Computed values

[r2SCAN] amorphous InGaZnO4 of low density (4.75 g/cm³), Zn atom (neighbours O at 1.85, 1.90 and 1.94 Å; nearest metal Ga at 2.99 Å; 2.65 Å from the defect) at interstitial H (charge +1; as a hydroxyl; nearest metals Ga at 2.4 Å, Zn at 2.5 Å, Zn at 2.7 Å, Zn at 2.7 Å and Zn at 3.2 Å) (remark: such values missed their lab check; a learned potential made the glass): ⁶⁷Zn quadrupole coupling constant (C_Q) = 50.5 MHz, η_Q = 0.49
[r²SCAN+rVV10] otherwise hydrogen-terminated Si(110) surface, band of the bend of SiH bonded to three Si (4 modes per cell) at the reacting site before the step Si2H5* → SiH* + SiH4(g) (at two bonded surface atoms (Si-Si2H5 and Si-H)), supercell cross-section 1.3 nm² (remark: not checked against measurements; this method's intensities are noisy on Si and Ge, and weak ones by twofold or more): per-cell infrared absorption intensity for light polarized normal to the surface = 3.5 km/mol
[r²SCAN with HSE06 band edges] cuprite Cu₂O, Zr-on-Cu substitution (remark: an unsure finite-size correction; such peaks were too low in GaN): free-to-bound emission peak (radiative electron capture, initial q = +3) = 1.37 eV
[harmonic transition-state theory on optB88-vdW//rev-vdW-DF2] the reaction HBr* → Br* + H* on Mo(110) precovered with 6.2 Br per nm², 1.12 nm² cell (remark: the same calculation in rev-vdW-DF2 missed its lab check on clean surfaces' barriers; the saddle is mainly another motion than the bond's breaking): log₁₀ of the forward rate constant k_f (s⁻¹) at 200 °C = 12.9, log₁₀ of the forward rate constant k_f (s⁻¹) at 300 °C = 13.0, log₁₀ of the forward rate constant k_f (s⁻¹) at 400 °C = 13.1, common logarithm of the rate constant of the back reaction in s⁻¹ per site, at 300 °C and unit coverages = -5.1
[B2GP-PLYP-D3(BJ)//ωB97X-D3(BJ)] splitting of a free ZrH₂F₂ molecule into neutral ZrH₂F and F fragments (remark: not checked against measurements): energy required to break the bond at T = 0 K = 6.91 eV
[PBE0-D3(BJ) on r²SCAN+rVV10 geometries] vitreous Si₃N₄, reaction Si-N + NH3 → Si-NH2 + H-N of one molecule with one Si-N bond, one typical bond, r = 1.84 Å, θ(Si–N–Si) = 102°/118° to it, nearest neighbors of attacked Si: 4 N, of leaving N: 3 Si (remark: the same calculation in r2SCAN+rVV10 missed its lab check on reaction energies; a learned potential made the glass; other bonds change too): reaction energy relative to the gas-phase molecule and the pristine glass (negative = exothermic) = 1.09 eV
[RPBE on rescaled r²SCAN geometries] cubic AlRu (space group Pm-3m), Pᵢ diffusion (remark: not checked against measurements): E_m (3D diffusion, without ZPE) = 0.34 eV, energy barrier to diffusion in 3D with zero-point vibrational energy from r2SCAN = 0.31 eV
[ωB97M-V/C-PCM//B3LYP-D4] reaction in which H₂O₂ oxidizes the Si-Si bond of the silicon model cluster SiF₃-Si(SiH₃)₃ in water, multistep oxidation in 1 M etchant with 3 extra explicit solvent waters (remark: this method missed its lab check): relative Gibbs energy of the pre-reactive complex (25 °C, separated reactants as zero) = 31.2 kJ/mol, relative Gibbs energy of TS1 (Si-O bond forming and H transfer, 25 °C, separated reactants taken as zero) = 43.3 kJ/mol, ΔG_IM relative to the sum of the isolated reactants (adduct intermediate, T = 25 °C) = 41.4 kJ/mol, Gibbs free energy of TS2 (Si–O formation, Si–Si and O–O cleavage, H transfer) relative to the separated reactants at 25 °C = 68.1 kJ/mol, Gibbs energy ΔG of the post-reactive complex relative to the reactants at infinite separation (25 °C) = -477.8 kJ/mol
[r²SCAN+rVV10] B monomer on bare TiN(100) (remark: not checked against measurements; the program warned about an electronic state): E_ads (vs. isolated atom, negative = bound) = -4.807 eV
[r2SCAN] 2H-AlN, interstitial B atom, charge state +3: B–N distance to the 3 nearest N neighbors = 1.50 Å, stretching force constant between boron and each of its 3 nearest nitrogen atoms = 13.0 eV/Å², B–Al distance to the 3 nearest Al neighbors = 2.18 Å, stretching force constant between boron and each of its 3 nearest aluminum atoms = 8.4 eV/Å²
[HSE06] baddeleyite-type HfO₂, Hf monovacancy, charge -3, spin 1/2, about C1 symmetry, nucleus: O with 2 Hf at 1.91 to 1.95 Å, 2.85 Å from the atom with the most spin (remark: this charge is never the stable one): smallest-magnitude principal value of the ¹⁷O hyperfine tensor = -1.12 MHz, oxygen-17 hyperfine interaction tensor eigenvalue with the middle absolute value = -1.51 MHz, ¹⁷O HFC principal value A_ii (greatest in magnitude) = -9.21 MHz, core-polarization contribution to the ¹⁷O isotropic hyperfine coupling constant = 1.88 MHz
[RPBE-D3//r²SCAN+rVV10] NO on substrate-free graphene, molecular adsorption, coverage 0.77 nm⁻² (remark: not checked against measurements): adsorption energy E_ads (negative = exothermic) = -0.12 eV
[r²SCAN+rVV10] cluster of 5 Al atoms on Co(0001), adsorption only, no surface reaction (remark: this method missed its lab check; a larger cell may hold a lower, longer shape; the program warned about an electronic state): energy of the heaped or upright form less the flat-lying form = 0.76 eV
[HISS] interstitial H in amorphous In-Ga-Zn oxide (In:Ga:Zn = 4:2:3), 168-atom sample no. 2 (remark: a learned potential made the glass; the activation energy is too high, to judge by measurements; the highest saddle's energy is only estimated): percolation threshold energy for long-range hopping above the most stable site, charge state +1 = 1.55 eV
[r²SCAN+rVV10 on rescaled rev-vdW-DF2 geometries] CsCl-type RuSi(110) slab with one F-for-Ru substitution 2.2 Å below its Ru/Si-terminated surface, relaxed F position: off-site (remark: the same calculation in rev-vdW-DF2 missed its lab check on pure metals; metastable, as the impurity lies over 1 eV lower away from the site): substitution energy of F for Ru (F referenced to gas-phase HF minus ½ H₂, Ru to solid Ru) = 3.76 eV, E_seg (vs. equivalent site 4.2 Å deep, negative when this site is preferred) = -0.64 eV
[r2SCAN] amorphous In-Ga oxide (In:Ga = 1:5), Ga atom (bonded to 5 O at 1.88 to 2.06 Å), defect-free, quenched sample 1 (remark: such values missed their lab check; a learned potential made the glass): ⁷¹Ga QCC (C_Q) = -15.6 MHz, η_Q = 0.73